First-principles data

When In<sub>Bi</sub> (q = 0) in CuIn<sub>2</sub>Bi<sub>2</sub> (space group C2/c, No. 15) (pure-element reservoirs, 30-atom supercell) is calculated with HSE06 hybrid DFT (remark: doubtful: it includes the strain energy of another functional's geometry), the E<sub>f</sub> is 0.0 eV.